Computed values

AlGaN2 (R-3m) by PBEsol → bulk modulus K 249 GPa
zinc-blende ZnS (F-43m), +1.5% uniaxial strain along [111] by PBEsol → bulk modulus K 77 GPa; vs experiment: unstrained ZnS (sphalerite, F-43m): bulk modulus 77.1 GPa (298 K, adiabatic, from single-crystal constants)
PdNiSn2 (P-3m1) by PBEsol → bulk modulus K 126 GPa
CsCl-type ZrRu by PET-OMAD-S (machine-learned potential) → bulk modulus K 184 GPa
cubic As1 Pt1 Y1 (F-43m) by PET-OMAD-S (machine-learned potential) → bulk modulus K 113 GPa
rhombohedral magnesium cyanamide (MgCN2) (R-3m) by PBEsol → bulk modulus K 104 GPa
Au (Fm-3m) by EAM (force field) → bulk modulus K 146 GPa; vs experiment: bulk modulus 173 GPa (fcc, 293 K, adiabatic, from elastic moduli)
tetragonal Al2 In1 N2 Sb1 (I-4m2) by PBEsol → bulk modulus K 104 GPa
Pb4TeS3 (Pm-3m) by PBEsol → bulk modulus K 56 GPa
hexagonal Hf1 N4 Nb2 W1 (P-6m2) by PBEsol → bulk modulus K 334 GPa
tetragonal Fe1 Nb2 Ru1 Sb2 (P-4m2) by PET-OMAD-S (machine-learned potential) → bulk modulus K 172 GPa
tetragonal N2 Sc1 Y1 (P4/nmm) by SevenNet-0 (machine-learned potential) → bulk modulus K 181 GPa